compound	theory	remark	harmonic free energy of adsorption at 10 Pa (200 °C) [eV]	harmonic free energy of adsorption at 10 Pa (300 °C) [eV]	harmonic free energy of adsorption at 10 Pa (400 °C) [eV]
PtCl2 adsorbed on Si-terminated PtSi(011) (axes b < a < c)	RPBE//rev-vdW-DF2	the same calculation in rev-vdW-DF2 missed its lab check on binding energies	-2.32	-2.07	-1.82
CH2CCHCCH/NiAl(110) with mixed Al/Ni termination	RPBE//rev-vdW-DF2	the same calculation in rev-vdW-DF2 missed its lab check on binding energies	0.00	0.32	0.64
adsorbed RuO4 on Ru(10-15)	optB88-vdW//rev-vdW-DF2	the same calculation in rev-vdW-DF2 missed its lab check on binding energies	-5.24	-4.97	-4.70
Al(N(CH3)2)2Cp adsorbed on the Al/Ir-terminated IrAl(110) surface	optB88-vdW//rev-vdW-DF2	the same calculation in rev-vdW-DF2 missed its lab check on binding energies	-1.67	-1.31	-0.96
SiCl4 adsorbed on the Si-terminated C54 TiSi2(111) surface	optB88-vdW//rev-vdW-DF2	the same calculation in rev-vdW-DF2 missed its lab check on binding energies	0.68	0.91	1.14
atomic Br adsorbed on Si-terminated Mo3Si(110)	r²SCAN+rVV10//rev-vdW-DF2	the same calculation in rev-vdW-DF2 missed its lab check on binding energies	-1.99	-1.79	-1.59
BH2OC(CH3)(CHC(CH3)(O)) adsorbed on Mo(111)	rev-vdW-DF2	this method missed its lab check on binding energies	-1.71	-1.41	-1.11
adsorbed SiHCl3 on Rh(111)	rev-vdW-DF2	this method missed its lab check on binding energies; some starts fell apart, so it may be short-lived	0.64	0.87	1.10
MoO2 adsorbed on Si-terminated hexagonal MoSi2(10-11)	optB88-vdW//rev-vdW-DF2	the same calculation in rev-vdW-DF2 missed its lab check on binding energies	-4.55	-4.25	-3.95
SiH3F adsorbed on Ni/Si-terminated NiSi(111)	rev-vdW-DF2	this method missed its lab check on binding energies	0.75	0.96	1.16
Ir(CH2CHCH2)3 adsorbed on Ir(211)	r²SCAN+rVV10//rev-vdW-DF2	the same calculation in rev-vdW-DF2 missed its lab check on binding energies	-4.89	-4.58	-4.27
cyclo-[CH2CH2CH2CH2CHCH] on Al-terminated Al3Ti(110)	optB88-vdW//rev-vdW-DF2	the same calculation in rev-vdW-DF2 missed its lab check on binding energies	0.55	0.78	1.02
WOI3/t-WSi2(112) (Si-terminated)	RPBE//rev-vdW-DF2	the same calculation in rev-vdW-DF2 missed its lab check on binding energies; the surface itself rearranges; some starts fell apart, so it may be short-lived	-0.25	0.07	0.38
TaI5 on Si-terminated TaSi2(10-12)	RPBE//rev-vdW-DF2	the same calculation in rev-vdW-DF2 missed its lab check on binding energies; some starts fell apart, so it may be short-lived	0.65	0.94	1.23
CH3NCH2 adsorbed on Si-terminated ZrSi2(021) (axes c < a < b)	RPBE//rev-vdW-DF2	the same calculation in rev-vdW-DF2 missed its lab check on binding energies	0.59	0.87	1.15
CH3CHCH2/CoSi(100) with mixed Co/Si termination	rev-vdW-DF2	this method missed its lab check on binding energies	-0.01	0.25	0.51
cyclopentadiene (C5H6) on the mixed Al/Rh termination of RhAl(110)	rev-vdW-DF2	this method missed its lab check on binding energies	-0.29	-0.01	0.27
cyclo-[C(CHCH3)CHCHCHCH] on Si-terminated NiSi2(111)	RPBE//rev-vdW-DF2	the same calculation in rev-vdW-DF2 missed its lab check on binding energies	0.59	0.89	1.19
Si2H6 adsorption on Si-terminated MnP-type RhSi(011), axes ordered b < a < c	rev-vdW-DF2	this method missed its lab check on binding energies; some starts fell apart, so it may be short-lived	0.39	0.65	0.91
WF3 adsorbed on W(110)	RPBE//rev-vdW-DF2	the same calculation in rev-vdW-DF2 missed its lab check on binding energies	-2.78	-2.49	-2.21
adsorbed HCN on Cu(111)	optB88-vdW//rev-vdW-DF2	the same calculation in rev-vdW-DF2 missed its lab check on binding energies	0.69	0.89	1.10
CH3NCH2 adsorbate on Al-terminated γ-TiAl (110)	rev-vdW-DF2	this method missed its lab check on binding energies	-0.18	0.10	0.38